DFT-r2SCAN gives tetragonal NaRe$_{3}$O$_{9}$ (P4/mmm) a volume of 12.4 Å³ per atom.

Experimentally, Co2MnSi (Fm-3m) has a saturation moment per atom of 1.27 μB (ground state). DFT-r2SCAN gives Heusler Co$_{2}$MnSi (Fm-3m) a net spin moment of 1.25 μB/atom.

the Bethe-Salpeter equation (on r²SCAN's bands) predicts that orthorhombic BeICl (Cmmm) (gap: HSE06) has a BSE-calculated electron–hole binding energy of the lowest-lying spin-singlet exciton of 0.594 eV and an energy of the first non-dark singlet exciton relative to the lowest singlet of 58 meV.

DFT-r2SCAN gives orthorhombic potassium aluminate a static dielectric constant κ of 7.5.

DFT-PBE predicts that trigonal In$_{6}$Te$_{5}$Se$_{4}$ (P31m) has an effective mass of electrons of 0.12 m₀.

DFT-HSE06 gives wolframite indium tantalate (P2/c) a calculated smallest valence-to-conduction band separation at the same k-point of 5.55 eV.

DFT-r2SCAN gives trigonal KSc(SO$_{4}$)$_{2}$ (P-3) an electronic part of the relative permittivity (ε$_{el}$) of 2.64.

r²SCAN+rVV10 gives orthorhombic Ba$_{2}$ZnGe$_{3}$ (Imm2) a volume of 27.1 Å³ per atom.

DFT-HSE06 predicts that CsH3P2O6 (P-1) has a calculated VBM–CBM gap of 7.28 eV.

AMSET in r²SCAN with spin-orbit coupling predicts that rhombohedral K$_{3}$Au$_{3}$P$_{2}$ (R-3m) (temperature: 600, carriers: holes, doping: 19) has a S (AMSET, p = 10¹⁹ cm⁻³, T = 600 K) of 383 μV K⁻¹.

time-dependent LDA predicts that Tc3C (R-3m) has an energy loss at the strongest EEL peak by time-dependent density functional theory of 28.6 eV.

DFT-PBE gives hexagonal CaSiP (P-6m2) a formation energy per atom of -0.42 eV atom⁻¹.